Ca2Pt2AlSn3 (space group Cm); r²SCAN; states at the Fermi level 0.28 per eV per atom
AgPtPd₂B (space group P4/mmm); r²SCAN; states at the Fermi level 0.10 per eV per atom
SnGa₃Y₂ (space group Pmm2); r²SCAN; states at the Fermi level 0.30 per eV per atom
Pt₃Rh₂Ni₃ (space group Immm); r²SCAN; states at the Fermi level 0.86 per eV per atom